Relaxed structures from a DFT study of Te on Sb's site at the Ga core of the 30° Shockley partial in GaSb (F-43m)

They can include metastable forms and reference structures, such as a clean host or a free molecule. Learned potentials proposed many of the starting structures, and made any amorphous part.

The defect in the dipole's cell (Ga288Sb287Te, charge +1), relaxed in r2SCAN:
576
Lattice="23.1983 -21.2788 1.0439 21.9976 21.2788 -0.9209 0 0 17.3492" pbc="T T T"
Sb 13.516 10.178 -0.39
Ga 16.04 11.054 -0.255
Ga 31.074 11.066 -0.311
Sb 18.605 6.638 -0.199
Sb 26.128 6.624 -0.164
Ga 21.116 7.511 -0.164
Ga 28.622 7.505 -0.22
Sb 21.087 10.166 -0.178
Sb 28.591 10.156 -0.226
Ga 23.593 11.046 -0.172
Sb 16.067 13.723 -0.226
Ga 26.094 14.587 -0.164
Sb 23.707 3.085 -0.078
Ga 18.672 3.984 -0.127
Ga 26.199 3.973 -0.104
Sb 23.593 13.702 -0.134
Ga 18.593 14.593 -0.149
Sb 26.12 17.243 -0.085
Sb 18.659 17.253 -0.056
Ga 21.183 18.155 -0.03
Sb 14.019 -0.483 0.149
Ga 16.462 0.449 0.058
Ga 23.828 0.433 0.052
Ga 14.037 -3.145 0.304
Ga 29.062 -3.095 0.267
Sb 31.688 -7.507 0.434
Sb 34.22 -3.887 0.44
Ga 11.61 -6.828 0.502
Ga 34.206 -6.575 0.537
Sb 11.628 -4.215 0.509
Sb 9.079 -7.582 0.641
Ga 6.609 -3.132 0.773
Ga 36.76 -3.044 0.932
Sb 6.649 -0.454 0.933
Ga 4.213 0.481 1.046
Sb 44.592 -0.456 1.177
Ga 42.12 0.457 1.253
Sb 4.568 3.121 1.305
Sb 36.91 -0.397 1.412
Ga 7.124 3.987 1.375
Sb 7.18 6.649 1.478
Ga 37.308 4.076 1.642
Sb 37.355 6.71 1.664
Ga 9.717 7.497 1.691
Sb 12.36 3.043 1.83
Sb 34.828 3.23 1.835
Ga 32.358 7.566 1.802
Sb 32.341 10.204 1.828
Ga 12.254 11.091 1.752
Ga 14.867 3.975 1.948
Sb 14.811 6.635 1.861
Sb 29.886 6.636 1.938
Sb 17.31 10.179 1.928
Sb 10.367 -0.676 2.004
Ga 29.943 3.982 2.009
Sb 22.374 6.625 2.014
Ga 17.328 7.518 1.952
Ga 24.874 7.505 2.006
Sb 24.842 10.158 1.993
Ga 27.34 11.037 1.951
Ga 19.827 11.052 1.986
Sb 19.84 13.711 2.024
Sb 27.332 13.688 1.985
Ga 22.351 14.596 2.044
Sb 32.515 -0.436 2.137
Sb 19.942 3.092 2.066
Sb 27.461 3.089 2.067
Ga 22.443 3.972 2.077
Sb 22.401 17.253 2.133
Ga 24.909 18.151 2.111
Sb 25.131 -0.454 2.21
Ga 20.097 0.444 2.242
Ga 27.622 0.436 2.168
Ga 22.773 -17.26 2.35
Sb 17.611 -0.449 2.288
Ga 12.736 0.436 2.262
Sb 20.267 -18.159 2.386
Sb 22.836 -14.606 2.43
Ga 25.348 -13.722 2.441
Ga 22.831 -6.638 2.44
Sb 22.77 -3.985 2.37
Ga 17.755 -3.102 2.395
Ga 25.271 -3.105 2.375
Ga 17.851 -13.698 2.498
Sb 17.855 -11.051 2.522
Sb 25.37 -11.065 2.473
Ga 20.354 -10.171 2.473
Ga 27.885 -10.187 2.519
Sb 20.33 -7.52 2.456
Sb 27.876 -7.528 2.493
Ga 15.315 -6.66 2.536
Sb 15.274 -4.007 2.482
Sb 30.349 -3.981 2.479
Ga 32.856 -3.054 2.534
Ga 30.39 -6.641 2.576
Ga 10.337 -3.265 2.615
Sb 32.94 -11.101 2.685
Ga 12.849 -10.219 2.663
Sb 12.835 -7.578 2.694
Sb 35.475 -7.506 2.739
Ga 34.792 0.723 2.674
Ga 7.826 -6.715 2.828
Sb 7.841 -4.072 2.887
Ga 38.006 -6.657 2.977
Ga 8.11 0.451 2.993
Sb 38.065 -3.993 3.066
Ga 40.613 -3.126 3.163
Sb 3.046 -0.459 3.217
Ga 0.574 0.459 3.284
Sb 40.885 -0.471 3.4
Ga 38.424 0.408 3.501
Sb 8.432 3.066 3.53
Sb 38.541 3.095 3.738
Ga 10.999 3.881 3.923
Sb 10.995 6.572 3.892
Ga 36.108 7.569 3.853
Sb 13.516 10.177 3.948
Ga 33.619 4.179 3.995
Sb 33.588 6.784 3.984
Ga 13.515 7.497 4.003
Ga 31.093 11.054 4.023
Sb 18.597 6.632 4.139
Ga 28.633 7.519 4.113
Sb 28.598 10.168 4.11
Ga 16.038 11.058 4.086
Sb 16.06 13.725 4.116
Sb 16.151 3.09 4.16
Sb 31.205 3.094 4.161
Ga 18.665 3.975 4.214
Ga 26.202 3.971 4.231
Sb 26.14 6.625 4.171
Ga 21.109 7.509 4.174
Sb 21.086 10.166 4.157
Ga 23.594 11.049 4.165
Sb 23.603 13.707 4.2
Ga 18.584 14.594 4.196
Ga 26.108 14.594 4.171
Sb 26.156 17.253 4.247
Ga 31.269 0.413 4.314
Sb 23.713 3.088 4.256
Sb 18.64 17.253 4.29
Ga 21.16 18.153 4.315
Sb 28.803 -0.455 4.393
Sb 21.395 -0.449 4.396
Ga 16.294 0.445 4.427
Ga 23.88 0.438 4.373
Sb 24 -18.158 4.511
Ga 26.523 -17.259 4.526
Ga 21.51 -3.1 4.529
Sb 13.793 -0.477 4.543
Ga 19.024 -17.262 4.573
Sb 19.086 -14.606 4.645
Sb 26.596 -14.603 4.614
Ga 21.587 -13.719 4.608
Sb 21.601 -11.063 4.639
Ga 24.107 -10.181 4.637
Sb 24.088 -7.526 4.619
Ga 26.598 -6.65 4.646
Ga 19.078 -6.641 4.627
Sb 19.019 -3.99 4.561
Sb 26.541 -3.996 4.567
Ga 14.011 -3.126 4.645
Ga 29.045 -3.1 4.609
Ga 29.121 -13.726 4.68
Sb 29.156 -11.062 4.702
Ga 16.606 -10.176 4.702
Sb 16.584 -7.529 4.691
Sb 14.12 -11.079 4.798
Ga 31.681 -10.182 4.825
Sb 31.695 -7.505 4.769
Ga 11.547 -6.652 4.848
Sb 34.243 -3.883 4.766
Ga 34.215 -6.57 4.867
Sb 11.524 -3.982 4.861
Sb 9.073 -7.577 4.979
Ga 6.668 -3.145 5.103
Ga 36.81 -3.082 5.237
Sb 6.912 -0.478 5.21
Ga 34.893 0.706 5.185
Ga 4.412 0.453 5.336
Sb 44.509 -0.458 5.551
Ga 42.036 0.455 5.631
Sb 4.595 3.111 5.632
Sb 37.177 -0.461 5.68
Ga 7.138 3.979 5.693
Sb 7.191 6.644 5.803
Ga 37.34 4.069 5.92
Sb 37.365 6.704 5.994
Ga 9.723 7.496 6.021
Sb 34.873 3.204 6.079
Ga 12.254 11.094 6.088
Sb 12.321 3.024 6.187
Sb 14.798 6.617 6.203
Ga 32.351 7.577 6.188
Sb 32.34 10.212 6.189
Ga 14.847 3.95 6.293
Ga 29.933 3.988 6.306
Sb 22.376 6.625 6.348
Sb 29.879 6.642 6.278
Ga 17.319 7.505 6.291
Ga 24.877 7.503 6.338
Sb 17.308 10.168 6.263
Sb 24.841 10.156 6.329
Ga 19.826 11.044 6.323
Ga 27.339 11.032 6.291
Sb 27.326 13.682 6.329
Sb 32.743 -0.379 6.413
Sb 19.948 3.093 6.401
Sb 27.454 3.089 6.408
Ga 22.448 3.972 6.414
Sb 19.845 13.703 6.356
Ga 22.356 14.593 6.377
Ga 24.919 18.157 6.434
Ga 20.125 0.444 6.538
Sb 22.412 17.251 6.458
Sb 17.645 -0.454 6.558
Sb 25.096 -0.457 6.579
Ga 27.573 0.436 6.553
Sb 20.25 -18.16 6.725
Ga 22.759 -17.26 6.691
Sb 22.766 -3.988 6.713
Ga 17.758 -3.106 6.719
Ga 25.266 -3.107 6.715
Sb 22.829 -14.605 6.77
Ga 17.857 -13.698 6.828
Ga 25.34 -13.715 6.781
Sb 25.37 -11.058 6.81
Ga 20.354 -10.171 6.814
Sb 20.327 -7.52 6.8
Sb 27.885 -7.518 6.829
Ga 22.828 -6.641 6.782
Sb 15.277 -4.011 6.802
Sb 30.372 -3.96 6.807
Ga 32.883 -3.015 6.844
Ga 12.569 0.419 6.763
Sb 17.856 -11.051 6.862
Ga 27.887 -10.179 6.859
Ga 15.321 -6.663 6.862
Ga 30.404 -6.626 6.907
Sb 32.942 -11.102 7.02
Ga 12.849 -10.221 6.965
Sb 12.839 -7.582 6.96
Sb 35.47 -7.505 7.077
Ga 10.307 -3.261 7.14
Ga 7.82 -6.727 7.172
Ga 38 -6.657 7.325
Sb 7.817 -4.088 7.26
Sb 38.049 -3.991 7.423
Ga 40.591 -3.117 7.511
Sb 3.103 -0.452 7.48
Ga 7.937 0.477 7.498
Ga 0.628 0.46 7.562
Sb 10.289 -0.669 7.75
Sb 40.772 -0.454 7.793
Ga 38.295 0.494 7.92
Sb 8.394 3.089 7.886
Sb 38.514 3.149 8.083
Sb 10.984 6.579 8.234
Ga 36.108 7.568 8.183
Ga 10.977 3.893 8.272
Ga 33.636 4.01 8.299
Sb 33.626 6.665 8.31
Ga 13.509 7.498 8.341
Sb 13.516 10.177 8.283
Sb 28.591 10.155 8.449
Ga 16.042 11.048 8.422
Ga 31.074 11.064 8.365
Sb 16.072 13.714 8.446
Sb 16.17 3.086 8.495
Sb 31.172 3.124 8.486
Ga 18.672 3.984 8.548
Sb 18.605 6.637 8.475
Sb 26.128 6.624 8.511
Ga 21.116 7.511 8.51
Ga 28.622 7.504 8.455
Sb 21.087 10.166 8.495
Ga 23.593 11.046 8.503
Sb 23.593 13.702 8.54
Ga 18.596 14.59 8.527
Ga 26.094 14.587 8.51
Ga 31.401 0.483 8.552
Sb 23.708 3.085 8.597
Ga 26.2 3.972 8.57
Sb 26.12 17.243 8.589
Sb 18.664 17.25 8.61
Ga 21.186 18.154 8.645
Sb 21.34 -0.45 8.748
Sb 28.912 -0.446 8.691
Ga 16.462 0.449 8.732
Ga 23.83 0.433 8.728
Sb 24.011 -18.159 8.838
Sb 14.019 -0.483 8.824
Ga 19.022 -17.26 8.914
Ga 26.534 -17.262 8.851
Sb 26.601 -14.606 8.941
Ga 21.584 -13.718 8.947
Sb 19.004 -3.987 8.901
Sb 26.552 -3.986 8.902
Ga 21.497 -3.101 8.868
Ga 29.061 -3.096 8.936
Sb 19.081 -14.604 8.985
Ga 29.128 -13.736 9.01
Sb 21.604 -11.062 8.977
Sb 29.157 -11.069 9.037
Ga 16.594 -10.182 9.039
Ga 24.111 -10.178 8.976
Sb 16.567 -7.531 9.031
Sb 24.097 -7.522 8.955
Ga 19.062 -6.641 8.966
Ga 26.607 -6.642 8.981
Ga 14.037 -3.145 8.979
Sb 14.096 -11.063 9.135
Sb 31.689 -7.507 9.106
Sb 34.22 -3.885 9.1
Ga 31.68 -10.186 9.16
Ga 11.61 -6.828 9.177
Ga 34.206 -6.573 9.204
Sb 11.628 -4.215 9.184
Sb 9.079 -7.583 9.317
Ga 6.609 -3.132 9.447
Ga 36.765 -3.058 9.58
Sb 6.649 -0.454 9.608
Ga 4.213 0.481 9.72
Sb 44.595 -0.458 9.858
Ga 42.121 0.451 9.916
Sb 4.568 3.122 9.979
Ga 7.124 3.988 10.049
Sb 36.928 -0.407 10.053
Sb 7.18 6.649 10.153
Ga 37.315 4.06 10.29
Sb 37.357 6.697 10.334
Ga 9.717 7.496 10.366
Ga 12.256 11.089 10.426
Sb 12.36 3.043 10.505
Sb 34.832 3.224 10.506
Sb 14.812 6.633 10.535
Ga 32.36 7.562 10.478
Sb 32.342 10.2 10.505
Ga 14.867 3.974 10.622
Sb 29.886 6.635 10.614
Ga 17.329 7.515 10.629
Sb 17.312 10.175 10.605
Ga 27.34 11.037 10.626
Sb 10.367 -0.676 10.677
Sb 19.942 3.092 10.741
Sb 27.463 3.089 10.743
Ga 29.945 3.981 10.682
Sb 22.373 6.625 10.689
Ga 24.874 7.505 10.681
Sb 24.842 10.158 10.668
Ga 19.828 11.049 10.661
Sb 19.843 13.708 10.698
Sb 27.332 13.687 10.659
Ga 22.354 14.594 10.72
Sb 32.516 -0.433 10.809
Ga 27.626 0.436 10.846
Ga 22.443 3.972 10.752
Sb 22.404 17.252 10.807
Ga 24.911 18.151 10.786
Sb 25.134 -0.453 10.888
Ga 12.735 0.436 10.936
Ga 20.097 0.443 10.916
Ga 22.772 -17.262 11.023
Sb 22.77 -3.986 11.045
Ga 25.272 -3.105 11.049
Sb 17.61 -0.45 10.963
Sb 20.266 -18.164 11.054
Sb 22.835 -14.608 11.104
Ga 25.347 -13.723 11.115
Sb 25.369 -11.065 11.147
Ga 20.353 -10.174 11.147
Sb 20.33 -7.521 11.131
Ga 22.831 -6.639 11.114
Ga 17.754 -3.102 11.07
Ga 17.851 -13.703 11.168
Sb 17.854 -11.056 11.196
Ga 27.885 -10.187 11.193
Sb 27.876 -7.528 11.167
Ga 15.314 -6.661 11.211
Ga 30.391 -6.642 11.247
Sb 15.273 -4.007 11.157
Sb 30.346 -3.981 11.151
Ga 32.85 -3.051 11.186
Ga 12.849 -10.22 11.337
Ga 10.337 -3.264 11.29
Ga 34.817 0.699 11.286
Sb 32.941 -11.101 11.358
Sb 12.835 -7.579 11.369
Sb 35.475 -7.507 11.408
Ga 7.826 -6.715 11.502
Ga 38.009 -6.672 11.65
Sb 7.841 -4.072 11.561
Sb 38.081 -4 11.712
Ga 8.111 0.451 11.667
Ga 40.631 -3.139 11.837
Sb 3.05 -0.459 11.893
Ga 0.58 0.459 11.959
Sb 40.902 -0.483 12.084
Ga 38.456 0.434 12.084
Sb 8.433 3.066 12.204
Sb 38.537 3.103 12.413
Ga 36.109 7.561 12.521
Ga 11 3.881 12.597
Sb 10.995 6.572 12.567
Sb 13.517 10.176 12.623
Ga 33.625 4.166 12.671
Sb 33.591 6.773 12.661
Ga 13.515 7.495 12.678
Ga 31.092 11.054 12.697
Sb 16.151 3.089 12.835
Sb 31.208 3.093 12.837
Sb 18.598 6.63 12.814
Sb 26.14 6.625 12.846
Ga 21.11 7.508 12.849
Ga 28.632 7.518 12.788
Sb 21.087 10.165 12.832
Sb 28.597 10.168 12.784
Ga 23.594 11.048 12.84
Ga 16.039 11.054 12.762
Sb 16.062 13.724 12.792
Ga 26.109 14.593 12.846
Sb 23.712 3.088 12.931
Ga 18.665 3.973 12.889
Ga 26.202 3.972 12.905
Sb 23.605 13.706 12.875
Ga 18.588 14.587 12.872
Sb 26.158 17.253 12.923
Ga 23.88 0.437 13.048
Ga 31.281 0.413 12.995
Sb 18.647 17.247 12.968
Ga 21.166 18.151 12.991
Sb 28.812 -0.453 13.072
Sb 21.394 -0.449 13.071
Ga 16.293 0.444 13.101
Sb 24.003 -18.158 13.185
Ga 19.033 -17.267 13.243
Ga 26.526 -17.259 13.2
Sb 19.019 -3.991 13.236
Sb 26.543 -3.995 13.242
Ga 21.51 -3.101 13.204
Sb 13.792 -0.477 13.218
Sb 19.084 -14.611 13.318
Sb 26.597 -14.603 13.288
Ga 21.587 -13.721 13.281
Sb 21.6 -11.064 13.313
Ga 24.107 -10.181 13.312
Sb 24.089 -7.526 13.293
Ga 19.077 -6.643 13.301
Ga 26.599 -6.65 13.321
Ga 14.01 -3.126 13.32
Ga 29.048 -3.098 13.284
Ga 29.122 -13.725 13.354
Sb 29.157 -11.06 13.377
Ga 16.605 -10.179 13.375
Sb 16.583 -7.531 13.365
Sb 31.695 -7.503 13.443
Sb 34.215 -3.886 13.436
Sb 14.12 -11.085 13.471
Ga 31.684 -10.183 13.499
Ga 11.547 -6.652 13.523
Ga 34.219 -6.583 13.541
Sb 11.523 -3.982 13.536
Sb 9.072 -7.577 13.653
Ga 6.67 -3.144 13.778
Ga 34.861 0.717 13.801
Ga 36.799 -3.203 13.897
Sb 6.916 -0.478 13.885
Ga 4.417 0.454 14.011
Sb 44.514 -0.458 14.227
Ga 42.045 0.468 14.308
Sb 4.596 3.111 14.306
Te 37.219 -0.472 14.358
Ga 7.14 3.98 14.368
Sb 7.192 6.644 14.477
Ga 37.337 4.073 14.598
Sb 37.366 6.707 14.668
Ga 9.725 7.496 14.696
Sb 34.879 3.194 14.766
Ga 12.255 11.091 14.763
Sb 12.321 3.024 14.862
Sb 14.799 6.617 14.878
Ga 32.351 7.576 14.86
Sb 17.308 10.167 14.939
Sb 32.339 10.211 14.862
Ga 14.847 3.95 14.967
Ga 29.933 3.988 14.982
Sb 22.376 6.625 15.023
Sb 29.878 6.641 14.952
Ga 17.32 7.505 14.966
Ga 24.877 7.503 15.013
Sb 24.841 10.156 15.004
Ga 19.827 11.043 14.998
Ga 27.339 11.032 14.965
Sb 19.847 13.702 15.033
Sb 27.326 13.682 15.004
Sb 32.757 -0.39 15.098
Sb 19.948 3.092 15.076
Sb 27.454 3.089 15.082
Ga 22.447 3.972 15.088
Ga 22.358 14.593 15.051
Sb 22.413 17.251 15.135
Ga 24.921 18.157 15.109
Sb 17.644 -0.454 15.233
Ga 20.124 0.443 15.212
Ga 27.573 0.437 15.228
Sb 25.096 -0.457 15.252
Sb 20.254 -18.152 15.401
Ga 22.767 -17.257 15.366
Sb 22.831 -14.603 15.444
Sb 22.766 -3.988 15.388
Ga 17.757 -3.107 15.393
Ga 25.267 -3.107 15.39
Ga 12.569 0.419 15.437
Ga 17.86 -13.699 15.502
Ga 25.343 -13.713 15.455
Sb 17.856 -11.052 15.536
Sb 25.371 -11.056 15.484
Ga 20.354 -10.172 15.488
Ga 27.889 -10.178 15.534
Sb 20.327 -7.521 15.474
Sb 27.887 -7.517 15.504
Ga 15.321 -6.664 15.535
Ga 22.828 -6.641 15.456
Sb 15.277 -4.012 15.476
Sb 30.371 -3.959 15.484
Ga 32.885 -3.026 15.54
Ga 12.848 -10.223 15.638
Sb 12.839 -7.583 15.633
Ga 30.405 -6.626 15.584
Sb 32.942 -11.102 15.695
Sb 35.468 -7.506 15.756
Ga 7.82 -6.726 15.846
Ga 10.307 -3.26 15.815
Sb 7.818 -4.087 15.935
Ga 37.996 -6.656 15.997
Sb 38.049 -3.98 16.12
Ga 40.598 -3.123 16.186
Sb 3.106 -0.452 16.154
Ga 0.633 0.461 16.238
Ga 7.938 0.477 16.173
Sb 10.29 -0.669 16.427
Sb 40.779 -0.456 16.461
Sb 8.394 3.089 16.561
Ga 38.34 0.542 16.726
Sb 38.518 3.19 16.772
Ga 10.978 3.893 16.947
Sb 10.985 6.58 16.909
Ga 36.107 7.57 16.86
Ga 33.632 4.013 16.985
Sb 33.625 6.668 16.981
Ga 13.509 7.499 17.016
Ga 31.404 0.482 17.238
Sb 16.17 3.087 17.17
Sb 31.17 3.122 17.161
Sb 21.339 -0.45 17.421
Sb 28.913 -0.447 17.364
Sb 24.014 -18.158 17.514
Ga 26.536 -17.261 17.525
Ga 21.497 -3.101 17.542
Ga 19.038 -17.248 17.595
Sb 26.602 -14.605 17.616
Ga 21.589 -13.714 17.623
Sb 24.097 -7.521 17.63
Ga 19.062 -6.641 17.64
Sb 19.003 -3.987 17.575
Sb 26.553 -3.985 17.577
Sb 19.084 -14.595 17.662
Ga 29.129 -13.736 17.685
Sb 21.606 -11.059 17.652
Sb 29.157 -11.069 17.712
Ga 16.594 -10.182 17.714
Ga 24.112 -10.177 17.651
Sb 16.567 -7.531 17.705
Ga 26.608 -6.642 17.656
Sb 14.096 -11.061 17.808
Ga 31.68 -10.186 17.836
